When TaV2Mo6 [P-1] is calculated with DFT-r2SCAN, the tantalum 5d density of states at the Fermi energy per eV per tantalum atom is 0.37, the vanadium 3d density of states at the Fermi energy per eV per vanadium atom is 0.67 and the molybdenum 4d density of states at the Fermi energy per eV per molybdenum atom is 0.38.
We ran DFT-r2SCAN on Tb2Mo3Si4 [P21/c] and found that its E_form is -0.69 eV per atom.
When La4C7 [P21/c] is calculated with DFT-r2SCAN, the calculated energy gap is 0.51 eV.
We ran DFT-HSE06 on C14H13N3 [P-1] and found that its calculated smallest direct band-gap energy Eg,dir is 3.26 eV and its calculated band gap with SOC is 3.25 eV.